monoclinic Cr$_{2}$Cu$_{2}$Ba$_{2}$TeS$_{5}$ (No. 6) by SCAN+rVV10 (remark: doubtful: it includes the strain energy of another functional's geometry) => E$_{f}$ -1.23 eV/atom
ScHf3C2Te2 (P-3m1), P-3m1 order with 0% unlike pairs by r²SCAN => E$_{f}$ -1.01 eV/atom
tetragonal InY$_{4}$S$_{3}$ (No. 139) by DFT-LDA => E$_{f}$ -1.82 eV/atom
monoclinic Hg$_{3}$Mg$_{2}$CaO$_{6}$ (No. 12) by MACE-MPA-0 (machine-learned potential) => E$_{f}$ -1.71 eV/atom
SbCr2AlO6 (R3) by GGA-PBEsol => E$_{f}$ -1.92 eV/atom
tetragonal Sn$_{4}$InAu (No. 119) by BEEF-vdW => E$_{f}$ 0.04 eV/atom
orthorhombic GaZnLa (No. 46) by rMS-RPBEl (remark: doubtful: it includes the strain energy of another functional's geometry) => E$_{f}$ -0.57 eV/atom
MnNi3 (I4/mmm) by GGA-PBEsol => E$_{f}$ -0.06 eV/atom
orthorhombic InScO$_{3}$ (No. 31) by optB86b-vdW (remark: doubtful: it includes the strain energy of another functional's geometry) => E$_{f}$ -2.59 eV/atom
orthorhombic Ti$_{3}$C (No. 62) by GGA-PBEsol => E$_{f}$ -0.44 eV/atom
MoRh6Ga (P4/mmm) by BEEF-vdW (remark: doubtful: it includes the strain energy of another functional's geometry) => E$_{f}$ -0.29 eV/atom
CsNiS2 (Immm) by PET-OMat-S (machine-learned potential) => E$_{f}$ -0.64 eV/atom
orthorhombic SnHfBa$_{2}$S$_{6}$ (No. 31) by GGA-PBEsol => E$_{f}$ -1.49 eV/atom
ZrPdHg2 (P4/mmm) by PET-OMat-S (machine-learned potential) => E$_{f}$ -0.13 eV/atom
Ni7GeAs2 (I4/mmm) by GGA-PBEsol => E$_{f}$ -0.28 eV/atom
tetragonal W$_{3}$Ta$_{2}$ (No. 139) by r²SCAN => E$_{f}$ -0.11 eV/atom
BeCdSnGeP4 (I-4) by GGA-PBEsol => E$_{f}$ -0.12 eV/atom
In5AgCu (I4mm) by GGA-PBEsol => E$_{f}$ 0.04 eV/atom
ScAl2Ga2N5 (C2) by r²SCAN => E$_{f}$ -1.26 eV/atom
Ru5CoNi (R3m) by PET-OMat-S (machine-learned potential) => E$_{f}$ 0.15 eV/atom
Ge2Zn2SeTe3 (P3m1) by r2SCAN-L (remark: doubtful: it includes the strain energy of another functional's geometry) => E$_{f}$ -0.18 eV/atom
orthorhombic InCo$_{6}$Fe$_{5}$ (No. 71) by GGA-PBEsol => E$_{f}$ 0.02 eV/atom
Rh2CoSn (I4/mmm) by HSE (remark: doubtful: it includes the strain energy of another functional's geometry) => E$_{f}$ -0.56 eV/atom
cubic SnIrCoMg (No. 216) by HSE => E$_{f}$ -0.41 eV/atom
tetragonal Al$_{2}$ZnTa (No. 123) by BLYP => E$_{f}$ -0.14 eV/atom
trigonal AsS$_{2}$ (No. 164) by rev-vdW-DF2 => E$_{f}$ -0.09 eV/atom
orthorhombic LuSe$_{5}$ (No. 63) by HSE06+D3(BJ) (remark: doubtful: it includes the strain energy of another functional's geometry) => E$_{f}$ -0.68 eV/atom
tetragonal GaPdMg (No. 107) by r²SCAN => E$_{f}$ -0.57 eV/atom
RhCu7 (Fm-3m) by r²SCAN => E$_{f}$ 0.00 eV/atom
rhombohedral Al$_{2}$Ga$_{3}$P$_{4}$As (No. 160) by LAK (remark: doubtful: it includes the strain energy of another functional's geometry) => E$_{f}$ -0.62 eV/atom
orthorhombic Cu$_{4}$CaSrO$_{6}$ (No. 25) by r²SCAN => E$_{f}$ -1.55 eV/atom
tetragonal GaAg$_{2}$BaSe$_{4}$ (No. 121) by r²SCAN => E$_{f}$ -0.91 eV/atom